{"formula": "trigonal Pb2CdSeTe2", "sg": "P3m1", "case": "(11-20) face, 4.4 Å slab", "xc": "BLYP", "E_vac − E_VBM [eV]": 4.65}
{"formula": "tetragonal Ir3Rh5", "sg": "P4/mmm", "case": "(110) face, 3.8 Å slab", "xc": "PBEsol", "density of states within about 0.2 eV of the Fermi energy [states/eV per atom]": 2.064}
{"formula": "orthorhombic CaAg2Sn", "sg": "Pmmn", "xc": "r²SCAN", "remark": "doubtful: it relaxed to a cell whose proportions differ from the given one's by over 8%", "E_f [eV/atom]": -0.35}
{"formula": "V2Ti2O7", "sg": "C2/m", "case": "(010) surface, 12.8 Å film", "xc": "r2SCAN+D3(BJ)-ATM", "theoretical E_g [eV]": 0.00}
{"formula": "Pt3Zn2", "case": "(0001) surface slab, ≈11-Å-thick layer, film plane {111} in the underlying cubic frame, outermost Pt exchanged for Ir", "xc": "LDA", "work function Φ [eV]": 6.19}
{"formula": "Co", "case": "(0001) surface slab, thickness of about 10 Å, with substitution of the outermost Co by Rh", "xc": "LDA", "work function Φ [eV]": 5.56}
{"formula": "orthorhombic BaPtPdAl2", "sg": "Cmme", "case": "(110) face, 8.9 Å slab", "xc": "HSE06", "remark": "doubtful: it includes the strain energy of another functional's geometry", "surface energy per unit area [J/m2]": 0.83}
{"formula": "tetragonal TaWMo3", "sg": "I4mm", "case": "Nb-for-W substitution (Nb_W), substituted fraction x = 1/5", "xc": "PET-OMAD-S (machine-learned potential)", "substitution energy [eV]": -0.31}
{"formula": "hexagonal Zr3In", "sg": "P6_3/mmc", "case": "neutral In-on-Zr antisite defect (In_Zr) (site 2 of 2), simulation box of 32 atoms", "xc": "PBEsol", "remark": "doubtful: the average over energy may be far from the value at the Fermi level itself, and can even change the other way", "density of states within about 0.4 eV of the Fermi energy [states/eV per atom]": 0.957}
{"formula": "NaBH3", "sg": "P-1", "case": "(110) surface, 11.2 Å film", "xc": "HISS", "electron affinity (EA) [eV]": 0.61}
{"formula": "ZrTi2N3", "sg": "P-3m1", "case": "C substituting for N (site 2 of 4), 1 in 24", "xc": "HSE06", "substitution energy [eV]": 1.31}
{"formula": "rhombohedral Ta8VN9", "sg": "R3m", "case": "large pair separation", "xc": "HSE06", "density of states within about 0.4 eV of the Fermi energy [states/eV per atom]": 0.030}